{"formula": "β-Ga₂O₃(001) with a Ca₂In overlayer", "xc": "r²SCAN", "energy per unit interface area [J/m²]": -3.22}
{"formula": "Pb(001) coating on HfGeO₄(112)", "xc": "r2SCAN+rVV10", "remark": "this method failed a lab check: a work of adhesion's change between two substrates", "ideal work of separation (W_sep) [J/m²]": 0.96, "work of adhesion Wad (at most 2γ_metal) [J/m²]": 0.93, "equilibrium wetting angle θeq [degrees]": 0}
{"formula": "Si(110) with a Nb₃Sb overlayer", "xc": "r²SCAN", "energy per unit interface area [J/m²]": 0.23}
{"formula": "junction between AlN and GaN, (0001) orientation, at the in-plane lattice constant of AlN", "xc": "HSE06 + SOC", "remark": "this method failed a lab check: barrier for holes", "valence band offset ΔEv (positive if lower in GaN) [eV]": -0.896, "experiment": "the interface of AlN with GaN (wurtzite): valence band offset 0.6 eV (GaN's edge is the higher, nanostructure, nonpolar, nanorod heterostructure, photoelectron spectroscopy)"}
{"formula": "MgGeP₂(110) (I-42d)/Si₃Ge(112) (P-4m2) [diamond structure (110)]", "xc": "r2SCAN+rVV10", "remark": "not checked against measurements", "valence band offset ΔEv (positive if lower in Si₃Ge) [eV]": -0.92, "conduction band offset ΔEc (positive if lower in Si₃Ge) [eV]": 0.30}
{"formula": "crystalline HfZrN₂–amorphous ZrO₂ interface", "xc": "r2SCAN with HSE06 band edges", "remark": "a learned potential made the glass; doubtful", "p-type Schottky barrier height [eV]": 4.292}
{"formula": "largely disordered CaRu–amorphous Al₂O₃ interface, with 7 O/nm² at the interface", "xc": "r2SCAN with HSE06 band edges", "remark": "a learned potential made the glass; doubtful", "p-type Schottky barrier height [eV]": 5.25}
{"formula": "Cd(0001) coating on GaN(11−20)", "xc": "r2SCAN+rVV10 with HSE06 band edges", "n-type Schottky barrier height [eV]": 1.26}
{"formula": "K(110) on OsB2(110) (ruthenium diboride structure)", "xc": "r2SCAN+rVV10", "ideal work of separation (W_sep) [J/m²]": 1.45, "work of adhesion Wad (at most 2γ_metal) [J/m²]": 0.26, "equilibrium wetting angle θeq [degrees]": 0, "interface spacing [angstrom]": 2.53}
{"formula": "Ta3Mn on amorphous Al2O3", "xc": "r²SCAN", "remark": "a learned potential made the glass; this method failed a lab check: effective work function on HfO₂", "eWF [eV]": 3.987}
{"formula": "ZrNi₃(10-10) (P6₃/mmc)/YOF(0001) (R-3m) contact", "xc": "r2SCAN+rVV10 with HSE06 band edges", "remark": "this method failed a lab check: a barrier's change between two metals on one substrate", "n-type Schottky barrier height [eV]": 2.23, "p-type Schottky barrier height [eV]": 4.43}
{"formula": "P21/m ZrSe3(001) on F-43m BAs(110)", "xc": "r2SCAN+rVV10 with HSE06 band edges", "valence band offset ΔEv (positive if lower in BAs) [eV]": -0.44, "conduction band offset ΔEc (positive if lower in BAs) [eV]": -1.25}
{"formula": "P63/mmc Er(0001) on P63/mmc WS2(0001)", "xc": "r2SCAN+rVV10 with HSE06 band edges", "remark": "this method failed a lab check: a barrier's change between two metals on one substrate; 4f levels left out", "n-type Schottky barrier height [eV]": 0.55, "p-type Schottky barrier height [eV]": 0.96}
{"formula": "largely disordered Zr₃V–amorphous HfO₂ interface, with 4.5 O/nm² at the interface", "xc": "r2SCAN with HSE06 band edges", "remark": "a learned potential made the glass; doubtful", "p-type Schottky barrier height [eV]": 4.50}
{"formula": "InAlAs₂(110) with a Sr overlayer", "xc": "r²SCAN", "energy per unit interface area [J/m²]": -2.62}
{"formula": "Ga₂O₃", "sg": "R-3c", "xc": "dielectric-dependent hybrid r2SCAN", "calculated band gap with SOC [eV]": 5.87, "experiment": "band gap 5.1 eV (α, corundum)"}
{"formula": "SnO₂(110) (P4₂/mnm)/BaTe₃(100) (P-42₁m)", "xc": "r2SCAN+rVV10 with HSE06 band edges", "valence band offset ΔEv (positive if lower in BaTe₃) [eV]": -2.27, "conduction band offset ΔEc (positive if lower in BaTe₃) [eV]": -0.80}
{"formula": "Si→As substitution at the NiSi₂/Si(111) interface (type B)", "case": "areal density 0.49 × 10¹⁴ cm⁻²", "xc": "r²SCAN", "remark": "an idealized interface; this method failed its lab check", "E_seg (from bulk Si) [eV]": -0.45, "ΔE_seg (NiSi₂ bulk → interface) [eV]": -1.10, "dopant-induced shift of the electron Schottky barrier [eV]": -0.14}
{"formula": "Y₃Ge₅(011) (Fdd2)/MgGeAs₂(100) (I-42d) contact", "xc": "r2SCAN+rVV10 with HSE06 band edges", "remark": "this method failed a lab check: a barrier's change between two metals on one substrate", "n-type Schottky barrier height [eV]": 1.09, "p-type Schottky barrier height [eV]": 0.42}
{"formula": "LiAlGe(110) (F-43m)/LaYO₃(100) (Pnma)", "xc": "r2SCAN+rVV10 with HSE06 band edges", "valence band offset ΔEv (positive if lower in LaYO₃) [eV]": 4.03, "conduction band offset ΔEc (positive if lower in LaYO₃) [eV]": -2.00}
{"formula": "Al₃Co–amorphous ZrO₂ interface", "xc": "r²SCAN", "remark": "a learned potential made the glass; this method failed a lab check: effective work function on HfO₂", "eWF [eV]": 3.645}
{"formula": "Immm Ti3B4(001) on I4/mcm AgAuF4(101)", "xc": "r2SCAN+rVV10", "remark": "this method failed a lab check: work of separation", "separation work [J/m²]": 5.18}
{"formula": "Ir2P on Ge(111)", "xc": "r²SCAN", "energy per unit interface area [J/m²]": 0.77}
{"formula": "crystalline ScVC2 on amorphous HfSiO4 with 2 O/nm² between them", "xc": "r²SCAN", "remark": "a learned potential made the glass", "work function of the metal surface exposed by separating the interface [eV]": 4.144, "W_sep (unrelaxed) [J/m²]": 2.186}
{"formula": "NaHoS₂(0001) (R-3m)/BaS₃(101) (P-42₁m)", "xc": "r2SCAN+rVV10 with HSE06 band edges", "remark": "4f levels left out", "valence band offset ΔEv (positive if lower in BaS₃) [eV]": -0.64, "conduction band offset ΔEc (positive if lower in BaS₃) [eV]": 0.02}
{"formula": "P63/mmc InGaO3(0001) on Fd-3m Mg2GeO4(111)", "xc": "r2SCAN+rVV10 with HSE06 band edges", "valence band offset ΔEv (positive if lower in Mg₂GeO₄) [eV]": -0.45, "conduction band offset ΔEc (positive if lower in Mg₂GeO₄) [eV]": -2.40}
{"formula": "Li₂PdO₂(001) (Immm)/InSbS₃(001) (Pnma)", "xc": "r2SCAN+rVV10 with HSE06 band edges", "valence band offset ΔEv (positive if lower in InSbS₃) [eV]": 0.18, "conduction band offset ΔEc (positive if lower in InSbS₃) [eV]": 1.27}
{"formula": "LaRh(010) (Cmcm)/Ta₃N₅(001) (Cmcm) stack", "xc": "r2SCAN+rVV10", "remark": "this method failed a lab check: work of separation", "separation work [J/m²]": 2.05}
{"formula": "ZrCu5 on ZnO(10-10)", "xc": "r2SCAN with HSE06 band edges", "remark": "this method failed its lab check", "n-type Schottky barrier height [eV]": -0.21, "p-type Schottky barrier height [eV]": 2.71}
{"formula": "Mo₃Zn–amorphous ZrO₂ interface", "xc": "r²SCAN", "remark": "a learned potential made the glass; this method failed a lab check: effective work function on HfO₂", "eWF [eV]": 3.998}
{"formula": "GaN(000-1) with a ScGa overlayer", "xc": "r2SCAN with HSE06 band edges", "remark": "this method failed its lab check", "n-type Schottky barrier height [eV]": 0.91, "p-type Schottky barrier height [eV]": 2.25}
{"formula": "F-terminated diamond(111) with an In overlayer", "xc": "r²SCAN", "energy per unit interface area [J/m²]": -5.40}